{"formula": "AlH3(N(CH3)3) adsorbed on Al/Sc-terminated Al3Sc(111) precovered with 6.9 Cl per nm²", "case": "slab cell with a surface area of 1.16 nm²", "xc": "rev-vdW-DF2", "remark": "an adsorbed state may be short-lived; it may split as it lands", "maximum Al-H bond length within the adsorbate [Å]": 1.72}
{"formula": "the reaction Ni(CO)4* → Ni(CO)3* + CO* on Al/Ni-terminated NiAl(110) precovered with 22.4 Ni per nm²", "case": "0.94 nm² cell", "xc": "RPBE//rev-vdW-DF2", "remark": "the surface itself rearranges; an adsorbed state may be short-lived; it may split as it lands", "forward barrier Ea,fwd, referenced to the adsorbed reactant [eV]": 0.70}
{"formula": "ZnInGaO4", "sg": "R3m", "case": "vacancy on O's site, ordered model, (3 Ga + 1 Zn)-coordinated O site, neutral, 1e20 defects/cm³, averaged over directions", "xc": "HSE06 (partly with r2SCAN force constants) + T-matrix and Boltzmann transport", "remark": "the same calculation in r2SCAN missed its lab check; the real, disordered material conducts heat much less well; a lower structure may have been missed; this charge state may not be the stable one", "lattice thermal conductivity at room temperature with a boundary scattering length of 20 nm [W/(m·K)]": 5.14, "lattice thermal conductivity at room temperature with a boundary scattering length of 100 nm [W/(m·K)]": 8.84, "lattice thermal conductivity at room temperature with a boundary scattering length of 1000 nm [W/(m·K)]": 15.0}
{"formula": "Ta(NMe2)5 adsorbed on Si(111), with one H on each top Si atom", "case": "adsorbed as the whole molecule, 0.87 per square nanometre", "xc": "r2SCAN+rVV10", "remark": "not checked against measurements", "adsorption energy, defined as E(adsorbate/surface) − E(surface) − E(free adsorbate) [eV]": -0.57}
{"formula": "the gas-phase ligand exchange SiH3N(CH3)2 + Zn(C2H5)2 → SiH3CH2CH3 + Zn(N(CH3)2)(C2H5)", "xc": "transition-state theory with Eckart tunneling on ωB97M-V//ωB97X-D3(BJ)", "remark": "not checked against measurements", "log10 of the ratio of reaction rate to collision rate at 100 °C in the high-pressure limit": -16.7, "log10 of the ratio of reaction rate to collision rate at 200 °C in the high-pressure limit": -14.7, "log10 of the ratio of reaction rate to collision rate at 300 °C in the high-pressure limit": -13.4, "log10 of the ratio of reaction rate to collision rate at 400 °C in the high-pressure limit": -12.4}
{"formula": "amorphous Si3N4, surface groups: 4.3 NH2/nm² + 4.3 NH/nm²", "case": "reaction [C6H4N3]* + HfCl4 → Cl* + [C6H4N3]HfCl3 at a full inhibitor layer of benzotriazole (bound by benzotriazole + NH2* → C6H4N3* + NH3; 3.4 per nm²), less one molecule per cell,, A = 1.16 nm², P = 10 Pa", "xc": "transition-state theory on optB88-vdW//r2SCAN+rVV10", "remark": "not checked against measurements; an unconfirmed saddle; its edge-sharing tetrahedra may be unusually reactive; one patch of a glass that a learned potential made; the slab has a lower form; with estimated vibrations", "log₁₀ of the net reaction rate per surface site (s⁻¹) at 150 °C, side reactions ignored": -0.7, "log₁₀ of the net reaction rate per surface site (s⁻¹) at 250 °C, side reactions ignored": 2.1, "log₁₀ of the net reaction rate per surface site (s⁻¹) at 350 °C, side reactions ignored": 2.5}
{"formula": "O vacancy with added N near the amorphous SiO2/amorphous InGaZnO4 interface", "case": "in the amorphous SiO2, 1.6 Å away from interface 1", "xc": "TASK", "remark": "one site in one model; shallow levels aren't counted", "preferred charge state for a Fermi level at the valence band top of amorphous InGaZnO4 [e]": 0.00, "stable charge state with the Fermi level at the conduction band minimum of a-InGaZnO4 [e]": -1}
{"formula": "the gas-phase protolysis MoH2Cp2 + HI → MoH2CpI + CpH", "xc": "ωB97X-D3(BJ)", "r(Mo–I) for the bond formed in the first product [Å]": 2.57, "Mayer bond order of the new Mo-I bond in the first product": 1.07, "q_Hirshfeld(Mo) in product 1 [e]": 0.35, "H-C bond length in the second product (bond formed by the reaction) [Å]": 1.11, "MBO of the newly formed H–C bond in product 2": 0.92}
{"formula": "amorphous HfO2 between Ru(0001) electrodes", "case": "O atom (bonded to 2 Hf at 1.99 to 2.12 Å and 1 Ru at 2.30 Å; 1.9 Å into the amorphous HfO2 from the electrode's outer plane) in a stack", "xc": "LAK ΔSCF on r2SCAN geometries", "remark": "atoms' shifts narrowly missed their lab check; one small model of the interface; the stack has a lower, rebuilt form; the oxide's binding energies are probably too high", "oxygen 1s photoelectron binding energy Eb below the Fermi level, calibrated to one experimental reference line [eV]": 530.32}
{"formula": "surface reaction CC(O)CHC(C)O_ads → CHC(C)O_ads + CCO_ads over Rh(211)", "xc": "optB88-vdW//rev-vdW-DF2", "remark": "the same calculation in rev-vdW-DF2 missed its lab check", "forward barrier Ea,fwd, referenced to the adsorbed reactant [eV]": 1.29}
{"formula": "first saddle point on the pathway for aqueous-phase Si–N cleavage by H3PO4 in a Si(NHSiH3)F2–NHSiH3 cluster representing silicon nitride", "case": "3 further explicit waters, etchant at 1 mol/L, associative path; at this point: Si-O forms", "xc": "ωB97M-V/SMD//B3LYP-D4", "Wiberg bond index of the Si–N bond to the leaving group": 0.83, "partial charge on the central Si from IAO population analysis [e]": 1.91, "q_IAO(leaving N) [e]": -1.19, "Si-O Wiberg bond order (forming bond)": 0.17}
{"formula": "unsupported (-111) nanosheet comprising 3 cationic layers of m-Hf0.5Zr0.5O2 (P21/c)", "case": "alternating Hf and Zr planes, in-plane lattice parameters relaxed, as-cut areas used, clean surfaces", "xc": "r2SCAN+rVV10", "remark": "not checked against measurements", "average bond length d_avg in cation layer 1 from the surface (mean of both sides of the slab) [Å]": 2.104, "average bond length d_avg in cation layer 2 from the surface (mean of both sides of the slab) [Å]": 2.125}
{"formula": "a-InGaZnO (In:Ga:Zn = 2:3:1)", "case": "O vacancy (charge +1; the missing O was bonded to 3 In; nearest metals In at 1.7 Å, In at 2.2 Å, In at 2.3 Å, Ga at 3.1 Å and Zn at 3.4 Å)", "xc": "LAK on r2SCAN geometries", "remark": "not checked against measurements; a learned potential made the glass; this form is never the stable one in HSE06", "standard deviation of the complete electron paramagnetic resonance line shape from hyperfine coupling to indium, gallium and hydrogen nuclei [mT]": 298.9, "square root of the second central moment of the full EPR spectrum due to In, Ga and H hyperfine interactions without the nucleus contributing most [mT]": 42.4, "normalized participation ratio of the spin density (~170-atom cell)": 0.045}
{"formula": "Ag", "sg": "Fm-3m", "case": "bound vacancy–hydrogen pair, H coordinated by 5 Ag, vacancy formation energy included, H referenced to gas-phase H2", "xc": "RPBE on rescaled r2SCAN geometries", "remark": "not checked against measurements", "heat of solution without zero-point correction [eV]": 1.32, "impurity solution energy after r2SCAN zero-point correction [eV]": 1.28}
{"formula": "o-HfO2", "sg": "Pca21", "case": "Si_i migration, path: the lowest for long-range travel along one line, charge +4", "xc": "DFT-r2SCAN", "remark": "a rival form or path lies close; not checked against measurements", "minimum eigenvalue of ΔPij = Pij(saddle) − ⟨Pij(ground state)⟩, averaged over orientations, P being the elastic dipole tensor (positive for expansion) [eV]": -19.1, "intermediate principal value of the saddle-point elastic dipole tensor relative to the orientation-averaged ground state (positive = expansive) [eV]": -5.0, "largest principal value of the saddle-point elastic dipole tensor relative to the orientationally averaged ground-state dipole tensor (positive for lattice expansion) [eV]": 12.3}
{"formula": "first intermediate in the aqueous cleavage of the Si-Si bond of SiF-Si across the dimer of a nine-atom cage cut from Si(100) and capped with H (a cluster model of silicon) by HF2⁻", "case": "3 further explicit waters, etchant at 1 mol/L, associative path; at this point: adduct", "xc": "ωB97M-V/SMD//B3LYP-D4", "Wiberg bond index of the Si–Si bond to the leaving group": 0.90, "partial charge on the central Si from IAO population analysis [e]": 0.80, "q_IAO(leaving Si) [e]": -0.02}
{"formula": "amorphous GaZnO_x (Ga/Zn = 2/1)", "case": "Ga atom (bonded to 4 O; 3.31 Å from the defect) at an O vacancy holding one H (charge +1; as H on metal; the missing O was bonded to 3 Ga; nearest metals Ga at 1.8 Å, Ga at 2.0 Å, Ga at 2.3 Å, Ga at 3.3 Å and Zn at 3.4 Å)", "xc": "HSE06 on r2SCAN geometries", "remark": "such values missed their lab check; a learned potential made the glass", "gallium-71 quadrupolar coupling C_Q [MHz]": 19.3}
{"formula": "CC(O)O(a) → CCO(a) + O(a) on the Cu(111) facet", "xc": "r2SCAN+rVV10//rev-vdW-DF2", "remark": "the same calculation in rev-vdW-DF2 missed its lab check", "forward barrier Ea,fwd, referenced to the adsorbed reactant [eV]": 0.23}
{"formula": "atomic H adsorbed on Mo(321) precovered with 5.4 SiCl per nm²", "case": "1.11 nm² cell", "xc": "rev-vdW-DF2", "remark": "this method missed its lab check on clean surfaces; an adsorbed state may be short-lived; the layer is metastable", "E_form (ref. H2(g)) [eV]": -0.61, "E_ads − E_ads(clean surface), positive if weaker [eV]": 0.16}
{"formula": "2H-MoSe2", "case": "niobium-for-molybdenum substitution, μi = μi(pure element) for every species", "xc": "rev-vdW-DF2 with HSE06 band edges", "remark": "not checked against measurements", "formation energy for EF in the middle of the band gap [eV]": -0.97, "energetically most favorable charge state, Fermi level halfway between VBM and CBM [e]": -1}
{"formula": "CoGa3", "sg": "P42/mnm", "case": "r2SCAN structure", "xc": "LAK + Boltzmann transport with a constant mean free path", "remark": "not checked against measurements", "orbital magnetoresistance with the field perpendicular to the current (three-axis average, field × mean free path = 100 T nm) [%]": 2.4, "orbital magnetoresistance with the field perpendicular to the current (three-axis average, field × mean free path = 1000 T nm) [%]": 73, "longitudinal orbital MR (three-axis average, field × mean free path = 100 T nm) [%]": 1.8, "longitudinal orbital MR (three-axis average, field × mean free path = 1000 T nm) [%]": 40}
{"formula": "gas-phase dissociative ionization e⁻ + Sb(OEt) → Sb + OEt⁺ (rearranged) + 2 e⁻", "xc": "ωB97M-V//ωB97X-D3(BJ)", "remark": "not checked against measurements", "thermochemical threshold at 0 K [eV]": 8.73}
{"formula": "(10-10)-oriented wurtzite ZnO with 1.5 HF/nm² adsorbed on a previously adsorbate-free surface", "case": "removal of one surface atom as ZnF2(g), 1.34 nm² slab cell", "xc": "HSE06//r2SCAN+rVV10", "remark": "not checked against measurements; an upper bound", "energy cost of removal at the easiest site found, with any ligands abstracted from the surface [eV]": 3.24}
{"formula": "gaseous Si(CH2tBu)Cl3", "case": "name: trichloro(neopentyl)silane", "xc": "PBE0-D3(BJ)//ωB97X-D3(BJ)", "remark": "this method's mean absolute error is over its lab check's limit", "adiabatic electron affinity (AEA) [eV]": 0.39}